Computed values

Formula & Case & Functional & Remark & Harmonic normal-mode frequency [cm-1] \\
\hline
α-quartz SiO2(10-10) with 7.6 vicinal silanols per nm² & gain peak (mostly the umbrella of CH3 bonded to Si) in the infrared difference spectrum (after less before, reacting groups only, field normal to the surface, 20 cm-1 line width) of the step O-H* + SiMe3(NMe2) → O-SiMe3* + HNMe2, 1.3 nm² cell & r²SCAN+rVV10 & such values missed their lab check in r2SCAN+rVV10; the product may have lower forms & 1277 \\